Formula, Theory, Remark, Minimum bond length from adsorbed-species niobium to surface silicon [Å], Shortest Nb-Nb bond length at the adsorbate/surface interface [Å], Minimum bond length from adsorbed-species carbon to surface silicon [Å], Minimum bond length from adsorbed-species carbon to surface niobium [Å], Longest C-H bond length in the adsorbate [Å], Intra-adsorbate Nb–C bond length [Å]
Nb(CH3)2 adsorbed on Si-terminated NbSi2(10-12), rev-vdW-DF2, a bond is so stretched that an adsorbate may be little more than its pieces, 2.52, 2.78, 1.94, 2.56, 1.12, 2.30